Simulation summary

With transition-state theory on optB88-vdW//r2SCAN+rVV10, we obtain for the reaction N-H* + Si(NCO)4 → N-Si(NCO)3* + HNCO on amorphous Si3N4, surface groups: 4.3 NH2/nm² + 4.3 NH/nm² (1.16 nm² periodic slab, gas held at 10 Pa) (remark: r2SCAN+rVV10 missed its lab check on sticking probabilities; its edge-sharing tetrahedra may be unusually reactive; one patch of a glass that a learned potential made; the slab has a lower form) an activation energy for reaction out of the adsorbed state from the Arrhenius equation at 250 °C of 0.39 eV, a log10 of the rate constant from the adsorbed state in s⁻¹ at 250 °C of 7.4, a decadic logarithm of the reverse reaction rate constant, k in s⁻¹, at 250 °C of 2.6 and a base-10 logarithm of the reactive sticking coefficient, 250 °C of -2.8. With transition-state theory on rev-vdW-DF2//r2SCAN+rVV10, we obtain for the reaction Si(OH)(OtBu)3 → Si(OtBu)3* + OH* (Si(OH)(OtBu)3 = tris(tert-butoxy)(hydroxy)silane) at a full inhibitor layer of (dimethylamino)trimethylsilane (bound by SiMe3(NMe2) → SiC5H14N* + ½ H2; 2.0 per nm²), less one molecule per cell, on pristine W(110) (1.48 nm² periodic slab, gas held at 10 Pa) (remark: not checked against measurements; with estimated vibrations) an activation energy for reaction out of the adsorbed state from the Arrhenius equation at 250 °C of 1.32 eV, a log10 of the rate constant from the adsorbed state in s⁻¹ at 250 °C of -1.2, a decadic logarithm of the reverse reaction rate constant, k in s⁻¹, at 250 °C of 2.3 and a log10 of the site-normalized forward reaction rate in s⁻¹ at 250 °C, treating the reaction as irreversible of -5.8. With transition-state theory on r2SCAN+rVV10, we obtain for the reaction Ru(tmm)(CO)3 → Ru(tmm)(CO)2* + CO (Ru(tmm)(CO)3 = tricarbonyl(trimethylenemethane)ruthenium) on bare amorphous HfO2 (1.19 nm² cell, gas at 10 Pa) (remark: this method missed its lab check on sticking probabilities; one patch of a glass that a learned potential made; the adsorbed molecule has a nearly broken bond) an activation energy for reaction out of the adsorbed state from the Arrhenius equation at 250 °C of 1.40 eV, a log10(A / s⁻¹) for the reaction from the adsorbed state at 250 °C of 13.7 and a log10 of the rate constant from the adsorbed state in s⁻¹ at 250 °C of 0.2. With transition-state theory on rev-vdW-DF2//r2SCAN+rVV10, we obtain for the reaction Ru(EtCp)(dmpd) → C14H19Ru* + H* (by C-H scission; Ru(EtCp)(dmpd) = (2,4-dimethylpentadienyl)(ethylcyclopentadienyl)ruthenium) at a full inhibitor layer of 3-hexyne (bound by hexyne → C6H9* + ½ H2; 2.7 per nm²), less one molecule per cell, on pristine Cu(111) (1.48 nm² periodic slab, gas held at 10 Pa) (remark: not checked against measurements; an unconfirmed saddle; the inhibitors move aside, over an unknown barrier; with estimated vibrations) an activation energy for reaction out of the adsorbed state from the Arrhenius equation at 250 °C of 1.55 eV, a log10 of the rate constant from the adsorbed state in s⁻¹ at 250 °C of -0.9, a decadic logarithm of the reverse reaction rate constant, k in s⁻¹, at 250 °C of 7.0 and a base-10 logarithm of the reactive sticking coefficient, 250 °C of -13.0. With transition-state theory on optB88-vdW//r2SCAN+rVV10, we obtain for the reaction Ru(EtCp)2 → C14H17Ru* + H* (by C-H scission; Ru(EtCp)2 = bis(ethylcyclopentadienyl)ruthenium) at a full inhibitor layer of 1-octanethiol (bound by OctSH → C8H17S* + ½ H2; 5.7 per nm²), less one molecule per cell, on pristine Ru(0001) (1.57 nm² periodic slab, gas held at 10 Pa) (remark: not checked against measurements; an unconfirmed saddle; the reference layer relaxed to a lower form; with estimated vibrations) an activation energy for reaction out of the adsorbed state from the Arrhenius equation at 250 °C of 1.54 eV, a log10 of the rate constant from the adsorbed state in s⁻¹ at 250 °C of -2.0, a decadic logarithm of the reverse reaction rate constant, k in s⁻¹, at 250 °C of 8.4 and a base-10 logarithm of the reactive sticking coefficient, 250 °C of -14.2. With transition-state theory on r2SCAN+rVV10, we obtain for the reaction [C6H6N]* + NiCp2 → C5H5* + [C6H6N]Ni(C5H5) (NiCp2 = bis(cyclopentadienyl)nickel) at a full inhibitor layer of aniline (bound by aniline → C6H6N* + ½ H2; 4.5 per nm²) on clean TiN(100) (1.78 nm² periodic slab, gas held at 10 Pa) (remark: not checked against measurements; a structure isn't fully relaxed; from a constrained structure, not a true saddle; its electronic state is in doubt; with estimated vibrations) an activation energy for reaction out of the adsorbed state from the Arrhenius equation at 250 °C of 4.31 eV, a log10(A / s⁻¹) for the reaction from the adsorbed state at 250 °C of 12.9 and a log10 of the rate constant from the adsorbed state in s⁻¹ at 250 °C of -28.6. Calculations on the reaction O-H* + Hf(NEtMe)4 → O-Hf(NEtMe)3* + HNEtMe (Hf(NEtMe)4 = tetrakis(ethylmethylamido)hafnium) on SiC (4H polytype, (0001) surface, one OH bound to each top Si) (1.80 nm² periodic slab, gas held at 10 Pa) with transition-state theory on rev-vdW-DF2//r2SCAN+rVV10 (remark: this method missed its lab check on sticking probabilities; on the hexagonally stacked one of this polytype's two terraces) yield an activation energy for reaction out of the adsorbed state from the Arrhenius equation at 250 °C of 0.08 eV, a log10 of the rate constant from the adsorbed state in s⁻¹ at 250 °C of 11.7, a decadic logarithm of the reverse reaction rate constant, k in s⁻¹, at 250 °C of 11.7 and a base-10 logarithm of the reactive sticking coefficient, 250 °C of -2.6. With transition-state theory on optB88-vdW//r2SCAN+rVV10, we obtain for the reaction O-H* + HfCl4 → O-HfCl3* + HCl at a full inhibitor layer of (dimethylamino)dimethyl(octyl)silane (bound by SiMe2(nOct)(NMe2) + H* → SiC10H23* + C2H7N; 2.8 per nm²), less one molecule per cell, on amorphous SiO2 with 4.1 OH/nm² (1.45 nm² periodic slab, gas held at 10 Pa) (remark: not checked against measurements; an unconfirmed saddle; one patch of a glass that a learned potential made; the reference layer relaxed to a lower form; the slab has a lower form; with estimated vibrations) an activation energy for reaction out of the adsorbed state from the Arrhenius equation at 250 °C of 0.79 eV, a log10 of the rate constant from the adsorbed state in s⁻¹ at 250 °C of 5.5, a decadic logarithm of the reverse reaction rate constant, k in s⁻¹, at 250 °C of 12.1 and a base-10 logarithm of the reactive sticking coefficient, 250 °C of -2.8. With transition-state theory on rev-vdW-DF2//r2SCAN+rVV10, we obtain for the reaction O-H* + SiPh(OMe)3 → O-SiPh(OMe)2* + MeOH (SiPh(OMe)3 = trimethoxy(phenyl)silane) on amorphous Al2O3 with 7.2 OH/nm² (2.22 nm² periodic slab, gas held at 10 Pa) (remark: this method missed its lab check on sticking probabilities; a higher saddle may lie on the way; an unconfirmed saddle; from a constrained structure, not a true saddle; one patch of a glass that a learned potential made; the saddle may be that of another motion; the slab has a lower form) an activation energy for reaction out of the adsorbed state from the Arrhenius equation at 250 °C of 1.12 eV, a log10 of the rate constant from the adsorbed state in s⁻¹ at 250 °C of 1.2, a decadic logarithm of the reverse reaction rate constant, k in s⁻¹, at 250 °C of 0.5 and a base-10 logarithm of the reactive sticking coefficient, 250 °C of -6.7. With transition-state theory on r2SCAN+rVV10, we obtain for the reaction Hf(NMe2)4 → C8H23HfN4* + H* (by C-H scission, on the surface's metal atoms; Hf(NMe2)4 = tetrakis(dimethylamido)hafnium) at a full inhibitor layer of butanethiol (bound by BuSH → C4H9S* + ½ H2; 5.0 per nm²), less one molecule per cell, on Mo(110) with a (2×1) overlayer of 0.5 ML O in threefold hollow sites (1.82 nm² periodic slab, gas held at 10 Pa) (remark: not checked against measurements; an unconfirmed saddle; the inhibitors move aside, over an unknown barrier; the reference layer relaxed to a lower form; with estimated vibrations) an activation energy for reaction out of the adsorbed state from the Arrhenius equation at 250 °C of 1.49 eV, a log10(A / s⁻¹) for the reaction from the adsorbed state at 250 °C of 7.8, a log10 of the rate constant from the adsorbed state in s⁻¹ at 250 °C of -6.6 and a base-10 logarithm of the reactive sticking coefficient, 250 °C of -19.9. Calculations on the reaction Mo(NMe2)3* + H2 → MoH(NMe2)2* + HNMe2 on amorphous WO3 with 4.1 OH per nm² (a model of tungsten's native oxide), carrying the product of O-H* + Mo(NMe2)4 → O-Mo(NMe2)3* + HNMe2 (1.46 nm² periodic slab, gas held at 10 Pa) with transition-state theory on HSE06-D3(BJ)//r2SCAN+rVV10 (remark: not checked against measurements; one patch of a glass that a learned potential made; the precursor's own reaction is doubtful) yield an activation energy for reaction out of the adsorbed state from the Arrhenius equation at 250 °C of 1.01 eV, a log10 of the rate constant from the adsorbed state in s⁻¹ at 250 °C of 0.2, a decadic logarithm of the reverse reaction rate constant, k in s⁻¹, at 250 °C of 3.3, an Arrhenius activation energy for desorption of the gaseous product at 250 °C of 0.88 eV, a log10 of the desorption rate constant of the gaseous product in s⁻¹ at 250 °C of 8.9 and a base-10 logarithm of the reactive sticking coefficient, 250 °C of -12.3.